DFT results

Q: What does r²SCAN give for Ni2SnPbO6 [R3]?
A: The highest zone-centre vibration of the computed cell is 603.1 cm⁻¹ and the largest spin moment on one atom is 1.683 μB.

Task: estimate the rVV10 result for monoclinic HfSnS4 [Cm, No. 8].
Answer: highest zone-centre vibration of the computed cell 334.5 cm⁻¹

Task: estimate the MACE-MPA-0 (machine-learned potential) result for monoclinic HfIn2Pt2 [C2/m, No. 12].
Answer: highest zone-centre vibration of the computed cell 164.0 cm⁻¹ and energy of mixing from Hf3Pt2 and In3Pt2 in the P-3m1 structure -103.4 meV/atom

Task: estimate the PBEsol result for BaSrO4 [Amm2].
Answer: highest zone-centre vibration of the computed cell 917.4 cm⁻¹

Task: estimate the PET-OMat-S (machine-learned potential) result for monoclinic Pb6Se2S3 [C2, No. 5].
Answer: highest zone-centre vibration of the computed cell 192.9 cm⁻¹ and energy of mixing from Pb6S5 and Pb6Se5 in the C2/m structure 7.440 meV/atom

Task: estimate the PBEsol result for monoclinic Hf3SnO8 [P2, No. 3].
Answer: highest zone-centre vibration of the computed cell 756.5 cm⁻¹ and energy of mixing from SnO2 and HfO2 in the Pbcn structure 9.443 meV/atom

Task: estimate the r²SCAN result for monoclinic Rh2Bi2SeS [P21, No. 4].
Answer: highest zone-centre vibration of the computed cell 299.2 cm⁻¹ and energy of mixing from RhBiSe and RhBiS in the P213 structure 8.521 meV/atom

Task: estimate the PBEsol result for tetragonal ZnCdS2 [P-4m2, No. 115].
Answer: highest zone-centre vibration of the computed cell 305.3 cm⁻¹ and energy of mixing from ZnS and CdS in the F-43m structure 15.85 meV/atom